First-principles data

HSE06 hybrid DFT gives Cuᵢ in alpha-aluminium oxide (space group R3̄c) (charge +2, spin 1/2, about Ci symmetry, nucleus: Al with 6 O at 1.82 to 2.07 Å, 3.7 Å from the atom with the most spin, mean of 4 alike) a ²⁷Al quadrupolar coupling constant of 3.15 MHz, a quadrupolar asymmetry parameter ηQ of 0.66, a Voronoi spin population of the atom of 0.002 electrons and a PAW-sphere p spin population of the atom of 0.001 electrons.